{"compound": "TaNi₂", "system": "(110) film, thickness ≈ 11 Å, Ti substituted for the outermost Ni", "method": "LDA", "electron work function [eV]": 4.68}
{"compound": "LuLaTe6", "space_group": "Amm2", "system": "sheet, 1 layer", "method": "PBE+D3(BJ)", "remark": "doubtful", "electron work function [eV]": 4.87}
{"compound": "Nb₂WMo₂", "space_group": "C2/m, #12", "system": "(110) slab, 8.5 Å thin film", "method": "PBE", "electron work function [eV]": 4.12}
{"compound": "AuCd-type MoIr", "system": "(100) slab, 13.4 Å thin film", "method": "WC", "electron work function [eV]": 4.87}
{"compound": "WO2F2", "system": "neutral F vacancy in a sheet, 20-atom cell", "method": "PBEsol", "remark": "doubtful", "electron work function [eV]": 5.82}
{"compound": "B20 PtAl", "space_group": "P213", "system": "(001) surface, 7.4 Å film", "method": "r²SCAN+rVV10", "electron work function [eV]": 4.65}
{"compound": "body-centered cubic molybdenum", "system": "(001) slab, 6.3 Å thin film", "method": "LDA", "electron work function [eV]": 4.20, "experiment": "work function 4.5 eV (single crystal, (001) face, thermionic emission)"}
{"compound": "FeB-type hafnium monosilicide", "space_group": "Pnma, #62", "system": "(100) slab, 13.6 Å thin film", "method": "PBE", "electron work function [eV]": 2.74}
{"compound": "WSiC₂", "space_group": "R3m, #160", "system": "(112̄0) slab, 9.3 Å thin film", "method": "r2SCAN", "electron work function [eV]": 4.63}
{"compound": "Ag₂CuIn", "space_group": "I4̄m2, #119", "system": "(100) slab, 8.1 Å thin film", "method": "PBE+D3", "electron work function [eV]": 4.26}
{"compound": "Nb2CN", "space_group": "P3m1", "system": "(11-20) surface, 6.5 Å film", "method": "PW91", "electron work function [eV]": 3.79}
{"compound": "Sc3Al2N5", "space_group": "C2/m", "system": "(100) surface, 4.4 Å film", "method": "PBE", "electron work function [eV]": 3.06}
{"compound": "Li₂AgSn", "space_group": "Fm3̄m, #225", "system": "(110) slab, 4.5 Å thin film", "method": "LDA", "electron work function [eV]": 3.64}
{"compound": "NaAlGe", "space_group": "P4/nmm, #129", "system": "(100) slab, 6.3 Å thin film", "method": "PBE", "electron work function [eV]": 3.67}
{"compound": "ScNb₂VB₄", "space_group": "Amm2, #38", "system": "(010) slab, 6.6 Å thin film", "method": "r2SCAN", "electron work function [eV]": 3.87}
{"compound": "AgPdMn₂As₂", "space_group": "P4̄m2, #115", "system": "(001) slab, 19.5 Å thin film", "method": "PBEsol", "remark": "not the ground state", "electron work function [eV]": 4.08}
{"compound": "Fe₃Ga", "system": "(111) film, thickness t ≈ 8 Å", "method": "r²SCAN+rVV10", "electron work function [eV]": 4.78}
{"compound": "Y2Sc2InN5", "space_group": "C2/m", "system": "(100) surface, 14.3 Å film", "method": "PBEsol", "electron work function [eV]": 3.37}
{"compound": "TiNiCu", "space_group": "I4mm, #107", "system": "(110) slab, 4.3 Å thin film", "method": "LDA", "electron work function [eV]": 4.66}
{"compound": "C49 zirconium disilicide", "system": "(001) slab, 7.4 Å thin film", "method": "r2SCAN", "electron work function [eV]": 4.33, "experiment": "ZrSi2 (Cmcm): work function 3.95 eV"}
{"compound": "MoFePt2", "space_group": "P4/mmm", "system": "(110) surface, 5.7 Å film", "method": "PBEsol", "electron work function [eV]": 4.97}
{"compound": "PtNiZn₂", "space_group": "Pmmm, #47", "system": "(110) slab, 4.3 Å thin film", "method": "vdW-DF-cx", "electron work function [eV]": 4.36}
{"compound": "CrMo₃C₂N₂", "space_group": "P6̄m2, #187", "system": "(112̄0) slab, 4.2 Å thin film", "method": "PBE", "remark": "doubtful", "electron work function [eV]": 4.08}
{"compound": "Ce₂BiO₂", "space_group": "I4/mmm, #139", "system": "(101) slab, 3.8 Å thin film", "method": "PBEsol", "electron work function [eV]": 2.41}
{"compound": "SrCdSi₃", "space_group": "I4mm, #107", "system": "(100) slab, 4.6 Å thin film", "method": "PBE", "electron work function [eV]": 3.92}
{"compound": "YB₂ (yttrium diboride)", "system": "(11-20) film, thickness ≈ 12 Å, Hf substituted for the outermost Y", "method": "PBE+rVV10L", "electron work function [eV]": 4.20}
{"compound": "ordered Hf₀.₂₅Zr₀.₇₅", "space_group": "P6₃/mmc, #194", "system": "(0001) slab, 7.6 Å thin film", "method": "revPBE", "electron work function [eV]": 4.18}
{"compound": "monoclinic copper(II) fluoride", "system": "(001) slab, 11.7 Å thin film", "method": "RPBE", "electron work function [eV]": 7.10}
{"compound": "WTi₅C₆", "space_group": "C2/m, #12", "system": "(100) slab, 6.4 Å thin film", "method": "r2SCAN", "electron work function [eV]": 4.00}
{"compound": "AlCu", "space_group": "R3̄m, #166", "system": "(101̄0) slab, 4.0 Å thin film", "method": "PBEsol", "electron work function [eV]": 4.32}
{"compound": "MoSTe", "space_group": "R3m, #160", "system": "sheet, 2L", "method": "PBE+D3(BJ)", "remark": "doubtful", "electron work function [eV]": 5.85}
{"compound": "In (indium)", "space_group": "Cmce, #64", "system": "(001) slab, 12.6 Å thin film", "method": "PBE", "electron work function [eV]": 3.94, "experiment": "In (tetragonal, In type, I4/mmm): work function 4.08 eV"}